{"formula": "NiPtTe2", "sg": "R3m, #160", "case": "-0.5% (0001) biaxial strain", "xc": "DFT-LDA", "calculated E_gap [eV]": 0.00}
{"formula": "TiZrPb2S6", "sg": "Amm2, #38", "xc": "optB88-vdW", "volume [Å³ per atom]": 24.8}
{"formula": "CsTlCl3", "sg": "Fm-3m", "case": "+2% uniaxial strain along [110]", "xc": "r2SCAN meta-GGA", "remark": "doubtful", "directional harmonic mean hole mass ⟨1/mh*⟩⁻¹ [mₑ]": 0.604}
{"formula": "HfGeO4", "sg": "P21212", "xc": "mBJ", "calculated E_gap [eV]": 4.85}
{"formula": "AlIn2P2Sb", "sg": "Imm2, #44", "xc": "DFT (PBEsol)", "remark": "without LO-TO splitting", "highest-frequency Γ mode without LO–TO splitting [cm⁻¹]": 367}
{"formula": "In2NP", "sg": "P3m1, #156", "case": "under 1.5 GPa", "xc": "DFT (PBE)", "density of electronic states g(E) within roughly 0.4 eV on either side of the Fermi level [states/eV per atom]": 0.082}
{"formula": "NiMnS2", "sg": "P4/mmm, #123", "xc": "DFT-LDA", "density of electronic states g(E) within roughly 0.4 eV on either side of the Fermi level [states/eV per atom]": 0.721, "spin polarization near EF [%]": -16.76, "largest single-site spin moment (m_max) [Bohr magnetons]": 3.131, "energy per atom referenced to the R-3m atomic arrangement [meV per atom]": -13.14}
{"formula": "In2Sc5N7", "sg": "I4/mmm, #139", "xc": "PET-OMat-S (machine-learned potential)", "lowest Γ-point phonon frequency excluding acoustic modes (imaginary reported as negative) [cm⁻¹]": 84.39}
{"formula": "Pt2Sn2S7Se", "sg": "Cm, #8", "case": "uniaxial strain ∥ [100]: +1.5%", "xc": "r2SCAN+rVV10", "calculated lowest direct bandgap [eV]": 1.622}
{"formula": "CuNaSe", "sg": "P4/nmm, #129", "case": "+2% [110] uniaxial strain, lateral dimensions fixed", "xc": "DFT-LDA", "remark": "without LO-TO splitting", "highest-frequency Γ mode without LO–TO splitting [cm⁻¹]": 205}
{"formula": "AlGaSc3N5", "sg": "R3m, #160", "case": "lattice parameters set to Sc3InAlN5 values", "xc": "DFT (PBE)", "remark": "without LO-TO splitting", "highest-frequency Γ mode without LO–TO splitting [cm⁻¹]": 642}
{"formula": "Pb2Sn2P2IBr", "case": "freestanding sheet", "xc": "DFT (PBEsol)", "average distance from each atom to its closest neighbor [Å]": 2.714, "vertical height h between the lowest and highest atoms [Å]": 9.356, "cell parameter a [Å]": 4.202, "cell parameter along the b axis [Å]": 4.786, "mean bond length between the Pb site and its 3 nearest neighbours [Å]": 2.705}